Simulation summary

We ran DFT-HSE06 on Al on In's site in bixbyite In2O3 (Ia-3) (charge +1, spin 1/2, on the In site with 6 O at a mean 2.19 Å, about C2 symmetry, nucleus: In with 6 O at 2.12 to 2.34 Å, 2.34 Å from the atom with the most spin, mean of 2 alike) (remark: the isotropic part lacks core polarization) and found that its isotropic part of the ¹¹⁵In hyperfine interaction is -35.8 MHz and its anisotropic ¹¹⁵In hyperfine interaction constant b (A∥ = a + 2b) is -1.49 MHz.